| crystal | space group | system | experimental value | theory | remark | surface energy [J/m2] |
|---|---|---|---|---|---|---|
| hexagonal BaAgBi | P6₃/mmc, no. 194 | (112̄0)-oriented surface, film thickness 4.9 Å | - | r2SCAN meta-GGA | - | 0.60 |
| monoclinic ordered Mg₀.₂₅Zn₀.₇₅O | Cm, no. 8 | (010)-oriented surface, film thickness 6.6 Å | - | PET-OMAD-S+D3(BJ) (machine-learned potential) | - | 1.47 |
| K2Be2AsP | P-6m2 | (11-20) surface, 3.8 Å film | - | DFT (PBEsol) | - | 0.56 |
| beta-FeB | Pnma | (001) surface, 8.0 Å film | - | BLYP | doubtful: it includes the strain energy of another functional's geometry | 1.94 |
| NaCl-type NaBr | - | (110)-oriented surface, film thickness 4.2 Å | NaBr (Fm-3m): surface energy = 0.178 J/m² ((001) face, extrapolated to 0 K, cleavage or contact angle) | r2SCAN meta-GGA | doubtful: it includes the strain energy of another functional's geometry | 0.28 |
| Ti2CO | R-3m | (11-20) surface, 6.0 Å film | - | DFT (PBEsol) | - | 2.94 |
| Ti2HfCN2 | Imm2 | (010) surface, 4.3 Å film | - | optB88-vdW | doubtful: it includes the strain energy of another functional's geometry | 1.85 |
| Cd2SeTe | R3m | (11-20) surface, 6.8 Å film | - | MACE-MPA-0+D3(BJ) (machine-learned potential) | - | 0.38 |
| orthorhombic CaBi₂ | Cmcm, no. 63 | (001)-oriented surface, film thickness 9.0 Å | - | r2SCAN meta-GGA | - | 0.48 |
| B20 CoGe | - | (001)-oriented surface, film thickness 6.8 Å | - | DFT (PBEsol) | - | 1.60 |
| monoclinic Pb₂O₃ | P2₁/c, no. 14 | (010)-oriented surface, film thickness 8.6 Å | - | PET-OMat-S (machine-learned potential) | - | 0.52 |
| rhombohedral CoAg | R3̄m, no. 166 | (101̄0)-oriented surface, film thickness 5.4 Å | - | PET-OMat-S (machine-learned potential) | - | 1.06 |
| rhombohedral WSiC₂ | R3m, no. 160 | (112̄0)-oriented surface, film thickness 7.8 Å | - | DFT (PBE) | - | 1.92 |
| monoclinic Hf₂TaNbC₄ | C2/m, no. 12 | (010)-oriented surface, film thickness 4.8 Å | - | r2SCAN meta-GGA | doubtful: it includes the strain energy of another functional's geometry | 3.76 |
| Heusler Co₂FeSi | - | (110)-oriented surface, film thickness 6.0 Å | - | DFT (PBE) | - | 1.95 |
| rutile RhO₂ | - | (110)-oriented surface, film thickness 6.3 Å | - | r2SCAN meta-GGA | - | 1.45 |